{"formula": "BaNd2CuO5", "sg": "P4/mbm", "xc": "PBE+D3", "high-frequency relative permittivity": 5.60}